Simulation summary

r2SCAN gives Pt5Ni5V2 (space group C2/m) a mean Bader basin volume (V) of 8.9 Å³, a mean Bader basin volume (Ni) of 10.7 Å³ and a mean Bader basin volume (Pt) of 16.8 Å³.

HSE06 gives UH2Te (space group Pmmn) a calculated band gap of 1.07 eV.

r2SCAN gives Na2ScReO6 (space group R-3) an electron mass (in the ab plane) of 0.67 m_e and an electron mass (along c) of 0.63 m_e.

r2SCAN gives Ga3YCe (space group Cmcm) a states at the Fermi level per eV per atom of its element (Ce 5d) of 0.74, a states at the Fermi level per eV per atom of its element (Ce 4f) of 0.74, a states at the Fermi level per eV per atom of its element (Y 4d) of 0.68, a states at the Fermi level per eV per atom of its element (Ga 4s) of 0.009 and a states at the Fermi level per eV per atom of its element (Ga 4p) of 0.18.

r2SCAN predicts that strontium dicarbide-II (space group C2/c) has a hole mass (at 7° from the normal to the ab plane) of 2.7 m_e, a hole mass (along b) of 3.8 m_e and a hole mass (at 7° from a) of 11 m_e.

r2SCAN predicts that Mg2Hf3Pt3 (space group P63/mcm) has an absorption of a small sphere in water (400 to 700 nm) of 18 μm²/μm³ and an absorption of a small sphere in water (700 to 1350 nm) of 4.2 μm²/μm³.

r2SCAN+rVV10 gives YICl2 (space group C2/m) a hole density of states mass of 11 m_e, an effective density of valence states at 300 K of 9.6e+20 per cm³ and a distance to the next valence band of 0.02 eV.

r2SCAN predicts that GaRuNi6 (space group Fmmm) has a states at the Fermi level per eV per atom of its element (Ni 3d) of 0.89, a states at the Fermi level per eV per atom of its element (Ru 4d) of 1.05, a states at the Fermi level per eV per atom of its element (Ga 4s) of 0.069 and a states at the Fermi level per eV per atom of its element (Ga 4p) of 0.16.